Within HSE06-D3(BJ)//r²SCAN+rVV10, the etch step (*O)SiF3 + HF(g) → *OH + SiF4(g) (HF breaking the last Si-O back bond; once the site has reacted with 2 HF) on amorphous SiO2 with 4.1 OH per nm² (at a site where one Si atom starts bonded to F at 1.56, F at 1.57, F at 1.57, O at 1.60 Å, 1.45 nm² cell) (remark: r2SCAN+rVV10 missed its lab check on barriers; a lower path may exist; one patch of a glass that a learned potential made; one site of one small amorphous model; the surface is metastable, as it has a lower form) is found to have a forward activation barrier starting from the adsorbed reactant of 1.42 eV. Within HSE06-D3(BJ)//r²SCAN+rVV10, the etch step (*Ge)2Ge(OH)2 + H2O(g) → (*Ge)Ge(OH)3 + *GeH (H2O breaking the Ge-Ge back bond; once the site has reacted with 1 H2O) on Ge(111):H (1 H per top Ge) (1.25 nm² cell) (remark: r2SCAN+rVV10 missed its lab check on barriers) is found to have an E(TS) − E(adsorbed reactants) of 1.71 eV, a transition state energy ETS referenced to the free reactants of 1.24 eV and a reverse barrier of 0.93 eV. The etch step (*Si)GeF3 + HF(g) → *SiH + GeF4(g) (HF breaking the last Ge-Si back bond; once the site has reacted with 2 F2) on F-terminated Si0.5Ge0.5(100)-(2×1) with one F per dimer atom (at the Ge that starts bonded to F at 1.70, F at 1.76, F at 1.76, F at 2.27 and Si at 2.37 Å, whose 2.37 Å bond breaks, 1.22 nm² cell) was studied in HSE06-D3(BJ)//r²SCAN+rVV10 (remark: r2SCAN+rVV10 missed its lab check on barriers; one random arrangement of the alloy), where its E(TS) − E(adsorbed reactants) equals 2.08 eV, its transition state energy ETS referenced to the free reactants equals 1.81 eV and its ΔE_overall (maximum of later-state minus earlier-state energy, incl. desorption) equals 2.08 eV. Within rev-vdW-DF2//r²SCAN+rVV10, the reaction N-H* + NiCp2 → N-Ni(C5H5)* + CpH (first ligand exchange) on β-Si3N4(0001) with 6.0 NH2 and 6.0 NH per nm² (1.50 nm² cell) (remark: r2SCAN+rVV10 missed its lab check on barriers; a second program differs on some of this step's energies) is found to have a surface reaction barrier from the adsorbed reactant, E_act of 1.78 eV, a relative energy of the transition state (zero = separated reactants) of 1.34 eV, a barrier for the back reaction of the adsorbed products of 0.77 eV and a ΔE‡_overall, largest rise from any state to a subsequent one, desorption step included of 1.78 eV. The reaction O-H* + (O)2TiCl2* → (O)3TiCl* + HCl (later ligand exchange; following O-H* + TiCl4 → O-TiCl3* + HCl and then O-H* + O-TiCl3* → (O)2TiCl2* + HCl; the grafted Ti is bonded to two O and one OH of the surface) on hydroxylated α-Al2O3(0001), with 15.3 bridging OH per nm² (1.37 nm² cell) was studied in ωB97M-V//r²SCAN+rVV10 (remark: r2SCAN+rVV10 missed its lab check on barriers; a higher saddle may lie on the way; a lower path may exist; the products lie above the transition state; the saddle covers only part of the step), where its ΔE‡ equals 0.51 eV and its ΔE‡_overall, largest rise from any state to a subsequent one, desorption step included equals 1.05 eV. The etch step *GaCl + Cl2(g) → *GaCl-Cl + Cl (on 1 As), where Cl is shared with Ga (Cl2 splitting its Cl-Cl bond; once the site has reacted with 1 Cl2) on (110) face of GaAs with no preadsorbed species (1.35 nm² cell) was studied in rev-vdW-DF2//r²SCAN+rVV10 (remark: not checked against measurements; a barrierless path may exist; a higher saddle may lie on the way; a lower path may exist; the molecule first splits at other atoms; the saddle covers only a later part of the step), where its Ea from the start of the path equals 0.59 eV and its transition state energy ETS referenced to the free reactants equals -1.93 eV. Within ωB97M-V//r²SCAN+rVV10, the etch step CHF3(g) → CHF2 (on 1 S) + F (on 1 Zn) (CHF3 breaking its C-F bond) on zinc-blende-structure ZnS(110), clean (1.22 nm² cell) (remark: not checked against measurements) is found to have a forward activation barrier starting from the adsorbed reactant of 1.88 eV, an apparent activation barrier relative to the separated reactants of 1.53 eV, a reverse barrier of 1.11 eV and a highest overall barrier between any state and a later state on the energy profile of 1.88 eV. Within rev-vdW-DF2//r²SCAN+rVV10, the reaction Si-H* + Pt(acac)2 → Si-Pt(acac)* + Hacac (ligand exchange on a hydrogen-ended surface) on hydrogen-passivated Si(100)-2×1 surface with one H bonded to each dimer Si atom (1.18 nm² cell) (remark: not checked against measurements; a higher saddle may lie on the way; crowded by its periodic images) is found to have an E(TS) − E(adsorbed reactants) of 1.09 eV, a transition state energy ETS referenced to the non-interacting reactants of 0.30 eV, a reverse barrier, transition-state energy minus that of an intermediate of 1.46 eV and an effective activation barrier E_eff (maximum height of any state above any preceding state, desorption included) of 1.09 eV. The reaction O-BCl2* + H2O → O-BCl(OH)* + HCl (co-reactant's ligand exchange; following O-H* + BCl3 → O-BCl2* + HCl; the grafted B is bonded to two O of the surface) on hydroxylated monoclinic HfO2(-111), with 2.3 terminal OH and 2.3 bridging OH per nm² (1.31 nm² cell) was studied in HSE06-D3(BJ)//r²SCAN+rVV10 (remark: r2SCAN+rVV10 missed its lab check on barriers; the barrier may be largely the molecule's release from another site; the reference surface relaxed to a lower form), where its E(TS) − E(adsorbed reactants) equals 1.59 eV and its transition state energy ETS referenced to the non-interacting reactants equals 0.38 eV.